Calculated properties

According to DFT-r2SCAN, VO(SeO4) (C2/c) has a ΔHf of -1.43 eV atom⁻¹.
At the DFT-r2SCAN level, tetragonal Nb2NiOsSn2 (I-42d, #122) shows a ΔHf of -0.30 eV atom⁻¹.
According to r²SCAN+U, Li2FePuO6 (R3) has a ΔHf of -2.23 eV atom⁻¹.
At the DFT-r2SCAN level, cubic Hf4Rh12P (Im-3m, #229) shows a ΔHf of -0.85 eV atom⁻¹.
At the r²SCAN+U+rVV10 level, trigonal Cr3TeBr7 (P3m1, #156) shows a ΔHf of -0.89 eV atom⁻¹.
According to DFT-r2SCAN, cubic YMgPdCu (F-43m, #216) has a ΔHf of -0.47 eV atom⁻¹.
At the r²SCAN+rVV10 level, C14H17NO2S3 (P-1) shows a ΔHf of -0.14 eV atom⁻¹.
According to DFT-r2SCAN, tetragonal Hf5Rh3 (P4/mmm, #123) has a ΔHf of -0.71 eV atom⁻¹.
According to DFT-r2SCAN, cubic TiCoCuSn (F-43m, #216) has a ΔHf of -0.19 eV atom⁻¹.
At the r²SCAN+U level, trigonal BaPuTiO6 (P-31c, #163) shows a ΔHf of -3.02 eV atom⁻¹.
At the DFT-r2SCAN level, hexagonal TiPtGa (P63/mmc, #194) shows a ΔHf of -0.89 eV atom⁻¹.
At the DFT-r2SCAN level, monoclinic Mo2Cr4Ga3C3 (C2/c, #15) shows a ΔHf of -0.11 eV atom⁻¹.